Task: estimate the r²SCAN result for CLa6Pd2 (No. 14).
Answer: incompressibility 39 GPa

Task: estimate the r²SCAN result for Au2Ca2Cu (No. 71).
Answer: magnitude of C_Q(Cu) 28.4 MHz and highest Cu NQR frequency 14.2 MHz

Q: What does r²SCAN give for Ga2MgNi2 (No. 127)?
A: The partial DOS of Ni 3d states at E_F per eV and Ni atom is 0.37, the partial DOS of Ga 4s states at E_F per eV and Ga atom is 0.051 and the partial DOS of Ga 4p states at E_F per eV and Ga atom is 0.22.

Task: estimate the r²SCAN result for AsN2SbTi4 (No. 187).
Answer: width of the energy range where the principal components of Re ε differ in sign 0.00 eV and mean imaginary dielectric constant ε₂ due to interband transitions at wavelengths of 800 to 2500 nm 39